Simulation summary

| Crystal | Space group | System | observed | Theory | Theoretical E$_{gap}$ [eV] |
|---|---|---|---|---|---|
| anatase TiO$_{2}$ | #141 | ε = +1.6% along [001], all other strain components zero | unstrained TiO2 (anatase, I41/amd): band gap 3.2 eV (bulk value) | DD-RSH-CAM | 4.68 |
| RbScS$_{2}$ | #164 | - | - | PBEsol | 1.68 |